DFT results

Compound, Space group, Theory, Calculated band gap [eV]
CdHgZn2Se4, P3m1, hybrid DFT (HSE06), 1.06
Na2MgZrS4, P2/m, r2SCAN+D3(BJ), 1.44